With r2SCAN+rVV10, we obtain for CoRu$_2$Mo in P$\bar{6}$m2, No. 187 a net magnetic moment μ of 0.54 μB/atom. With DFT (LDA), we obtain for a two-dimensional (2D) nanosheet of ordered MoSSe$_{0.5}$Te$_{0.5}$ (remark: doubtful) an EA of 3.73 eV. With hybrid DFT (HSE06), we obtain for a neutral nitrogen interstitial ($\mathrm{N_{i}}$) in CrHf$_5$N$_6$ in P2/m, No. 10 (supercell of 24 atoms) a D(E) averaged from about 0.4 eV below to about 0.4 eV above E$_F$ of 0.204 states/eV per atom, a spin polarization near E$_F$ of -14.39 % and a net spin magnetic moment per cell of 4.396 μ_B. With DFT (r2SCAN), we obtain for mercury replacing cadmium ($\mathrm{Hg_{Cd}}$) (site 1 of 3) in ordered Cd$_{0.75}$Zn$_{0.25}$Te in Pm, No. 6 (1 out of 12) an a of 7.480 Å, a unit-cell parameter b of 4.539 Å, a unit cell dimension c of 7.898 Å, an average distance from the dopant site to its 4 nearest neighbors of 2.827 Å and a relative variation of the volume per atom of 0.051 %.